crystal & space group & case & functional & remark & result \\
\hline
tantalum silicide Ta2Si & I4/mcm & free-standing (110) slab, 0.73 nm thick,, 7 atomic layers, Ta termination top and bottom, bulk-truncated d12(Ta–Si) = 0.75 Å & r2SCAN meta-GGA & - & N(EF) 0.530 states/(eV atom) \\
amorphous indium-zinc oxide (2:1 In:Zn) & - & O atom (of a hydroxyl; neighbours In at 2.17 Å (which has 5 O), In at 2.19 Å (6 O); H at 0.991 Å; 0.99 Å from the defect) at interstitial H (charge +1; as a hydroxyl; nearest metals In at 2.4 Å, In at 2.7 Å, In at 2.8 Å, In at 2.9 Å and In at 3.3 Å), 1 eV smearing, energy calibration from the experimental ZnO peak position & r2SCAN with a full core hole & such values missed their lab check; a learned potential made the glass & O K-edge absorption onset at a cross section of 0.25 Mb 533.05 eV; normalized first moment of the O K-edge XAS spectrum over 528–548 eV 539.24 eV; photon energy of the 1st of 2 absorption maxima at the oxygen K edge 536.7 eV; O K-edge XAS peak position (peak 2 of 2) 538.5 eV \\